First-principles data

1. Li3YAs2, film, in (10-10) orientation,, ca. 11 Å thick, in the ordered crystal's own setting, outermost Li sites occupied by Ag: optB86b-vdW ionisation energy 4.98 eV
2. Ta8Pd (I4/mmm), (100) surface, 9.6 Å film: r²SCAN γ_surf 3.30 J/m²
3. HfSn4SSe9, freestanding sheet: AM05 E_vac − E_CBM 5.53 eV
4. Y8IrZn2 (P-1), neutral Zn monovacancy, periodic cell with 33 atoms: BEEF-vdW density of states within about 0.4 eV of the Fermi energy 0.983 states/eV per atom
5. CsAgS3(110) (C2/c), 10.3 Å thick film: SCAN+rVV10 (remark: doubtful: a label or description may not fit the structure that was computed) ionisation energy 5.03 eV
6. YWO4 (Cmmm), neutral O monovacancy (4-fold site), periodic cell with 24 atoms: r²SCAN mean outward displacement of first-shell atoms from the defect site -0.207 angstrom, largest displacement magnitude among host-lattice atoms 0.566 angstrom
7. Ag2SnS2Se (Cmc21): PBE0 calculated energy band gap 1.67 eV
8. ZrTiTa2Si8 (Pmm2), Pb substituting for Ti, 1 in 4: SevenNet-0 (machine-learned potential) substitution energy 4.54 eV
9. Mg3Y4Ru2 (P2/m), (110) surface, 10.2 Å film: r²SCAN mean nearest-neighbour distance 2.705 angstrom, distance between the top and bottom atomic planes of the slab 9.393 angstrom, shortest interatomic distance d_min 2.438 angstrom
10. Y2PtSi(001) (P21/m), 7.3 Å thick film: r2SCAN+SOC (remark: doubtful: it includes the strain energy of another functional's geometry) γ_surf 1.32 J/m²
11. K2UF6 (P-62m), neutral H in an interstitial position, periodic cell with 27 atoms: PBEsol total spin moment m_s of the cell 7 Bohr magnetons, largest local spin magnetic moment μ_spin 1.896 Bohr magnetons
12. YPd2Sn(10-10) (P63/mmc), 11.8 Å thick film: r2SCAN+SOC work function 3.52 eV
13. TiGeO4(110) (C2/m), 7.0 Å thick film: HISS (remark: doubtful: it includes the strain energy of another functional's geometry) γ_surf 0.70 J/m²
14. Sr4GeSeI2 (P2/m), neutral Se monovacancy, pure-element reservoirs, 32-atom supercell: AM05 (remark: doubtful: it includes the strain energy of another functional's geometry) formation energy E_f 4.87 eV
15. GaAl5P5As (Pm), neutral Li interstitial, 24-atom cell: HSE06 calculated widest band gap in the vicinity of the Fermi level 1.924 eV, calculated HOMO-LUMO gap 0.000 eV
16. Co2Al3 (R-3m), (10-11) surface, 9.4 Å film: PBEsol net magnetization 0.22 μ_B/atom
17. ordered Mg0.5Zn0.5O(100) (Pmma), 10.6 Å thick film: LDA E_vac − E_CBM 3.21 eV
18. Mn8V3FeAl4 (Pm-3m): mBEEF (remark: doubtful: it includes the strain energy of another functional's geometry) energy of mixing ΔE_mix (reference states: Mn2FeAl and Mn2VAl, both in space group Fm-3m) 26.17 meV per atom
19. UIrSn (P-62m), Fe substituting for Ir (next to 6 Sn and 3 U), 11.1% Fe: r²SCAN (remark: doubtful: a reported test of magnetic order or of stability may not show what is said of it) total spin moment m_s of the cell 18.84 Bohr magnetons
20. InGa2As3(100) (C2), 6.1 Å thick film: PBEsol ionisation energy 4.90 eV
21. LaPt2Zn2 (I4/mmm): HSE06 density of states within about 0.4 eV of the Fermi energy 0.372 states/eV per atom
22. CsCl2 (P-1), neutral O interstitial, 30-atom cell: HSE06 (remark: doubtful: the step to a band edge, which was taken from another method's bands, may not hold here) calculated widest band gap in the vicinity of the Fermi level 3.667 eV, calculated HOMO-LUMO gap 3.667 eV
23. PbO2(001) (Pnma), 11.3 Å thick film: AM05 (remark: doubtful: it includes the strain energy of another functional's geometry) γ_surf 1.20 J/m²
24. Nb2TaMo5W (Cm): PET-OMat-S (machine-learned potential) v_t (polycrystal) 2.725 km s⁻¹, θ_D^el 357.2 K